orthorhombic Ca4Pd3Ge (Pmm2) | r2SCAN | Ca 3d partial density of states at the Fermi level per eV per Ca atom 0.28 | Pd 4d partial density of states at the Fermi level per eV per Pd atom 0.14 | Ge 4s partial density of states at the Fermi level per eV per Ge atom 0.017 | Ge 4p partial density of states at the Fermi level per eV per Ge atom 1.00
monoclinic Rb2PuZrSe4 (P2/m) | r2SCAN+rVV10 | Pu 6d partial density of states at the Fermi level per eV per Pu atom 0.22 | Pu 5f partial density of states at the Fermi level per eV per Pu atom 1.68 | Zr 4d partial density of states at the Fermi level per eV per Zr atom 1.18 | Se 4p partial density of states at the Fermi level per eV per Se atom 0.053
tetragonal HfCoSi (P4/nmm) | r2SCAN | Hf 5d partial density of states at the Fermi level per eV per Hf atom 0.95 | Co 3d partial density of states at the Fermi level per eV per Co atom 0.86 | Si 3p partial density of states at the Fermi level per eV per Si atom 0.21
tetragonal RuIrGa2 (P4/mmm) | r2SCAN | Ru 4d partial density of states at the Fermi level per eV per Ru atom 0.46 | Ir 5d partial density of states at the Fermi level per eV per Ir atom 0.26 | Ga 4s partial density of states at the Fermi level per eV per Ga atom 0.028 | Ga 4p partial density of states at the Fermi level per eV per Ga atom 0.094
orthorhombic Mg2Ir3In (Cmmm) | r2SCAN | Ir 5d partial density of states at the Fermi level per eV per Ir atom 0.43 | In 5s partial density of states at the Fermi level per eV per In atom 0.024 | In 5p partial density of states at the Fermi level per eV per In atom 0.20
monoclinic La4Sb2AsTe (P2/m) | r2SCAN+rVV10 | La 5d partial density of states at the Fermi level per eV per La atom 0.41 | La 4f partial density of states at the Fermi level per eV per La atom 0.062 | Sb 5s partial density of states at the Fermi level per eV per Sb atom 0.001 | Sb 5p partial density of states at the Fermi level per eV per Sb atom 0.073 | As 4s partial density of states at the Fermi level per eV per As atom 0.001 | As 4p partial density of states at the Fermi level per eV per As atom 0.061
cubic SrPt4Bi12 (Im-3) | r2SCAN+rVV10 | Sr 4d partial density of states at the Fermi level per eV per Sr atom 0.32 | Pt 5d partial density of states at the Fermi level per eV per Pt atom 0.37 | Bi 6s partial density of states at the Fermi level per eV per Bi atom 0.077 | Bi 6p partial density of states at the Fermi level per eV per Bi atom 0.45
hexagonal AlTa3S6 (P63/mcm) | r2SCAN | Al 3p partial density of states at the Fermi level per eV per Al atom 0.001 | Ta 5d partial density of states at the Fermi level per eV per Ta atom 0.057 | S 3p partial density of states at the Fermi level per eV per S atom 0.006
orthorhombic FeRu4Ir3 (Pmn21) | r2SCAN | Fe 3d partial density of states at the Fermi level per eV per Fe atom 0.61 | Ru 4d partial density of states at the Fermi level per eV per Ru atom 0.79 | Ir 5d partial density of states at the Fermi level per eV per Ir atom 0.63
monoclinic SnVSe4 (C2/m) | r2SCAN+rVV10 | Sn 5s partial density of states at the Fermi level per eV per Sn atom 0.063 | Sn 5p partial density of states at the Fermi level per eV per Sn atom 0.070 | V 3d partial density of states at the Fermi level per eV per V atom 1.55 | Se 4p partial density of states at the Fermi level per eV per Se atom 0.42
trigonal Ba3CaPt2O9 (P-3m1) | r2SCAN | Ba 5d partial density of states at the Fermi level per eV per Ba atom 0.11 | Ca 3d partial density of states at the Fermi level per eV per Ca atom 0.029 | Pt 5d partial density of states at the Fermi level per eV per Pt atom 1.39 | O 2p partial density of states at the Fermi level per eV per O atom 0.46
RhHf3S6 (R-3) | r2SCAN | Rh 4d partial density of states at the Fermi level per eV per Rh atom 0.92 | Hf 5d partial density of states at the Fermi level per eV per Hf atom 0.49 | S 3p partial density of states at the Fermi level per eV per S atom 0.094
Ca2NiRhSn4 (Amm2) | r2SCAN | Ca 3d partial density of states at the Fermi level per eV per Ca atom 0.25 | Ni 3d partial density of states at the Fermi level per eV per Ni atom 0.42 | Rh 4d partial density of states at the Fermi level per eV per Rh atom 0.42 | Sn 5s partial density of states at the Fermi level per eV per Sn atom 0.074 | Sn 5p partial density of states at the Fermi level per eV per Sn atom 0.30
rhombohedral Nb3Fe8Al (R3m) | r2SCAN | Nb 4d partial density of states at the Fermi level per eV per Nb atom 1.23 | Fe 3d partial density of states at the Fermi level per eV per Fe atom 0.53 | Al 3p partial density of states at the Fermi level per eV per Al atom 0.25
V3W (P4/mmm) | r2SCAN | V 3d partial density of states at the Fermi level per eV per V atom 1.26 | W 5d partial density of states at the Fermi level per eV per W atom 0.44
cubic CaLa7 (Fm-3m) | r2SCAN | Ca 3d partial density of states at the Fermi level per eV per Ca atom 0.20 | La 5d partial density of states at the Fermi level per eV per La atom 0.96 | La 4f partial density of states at the Fermi level per eV per La atom 0.098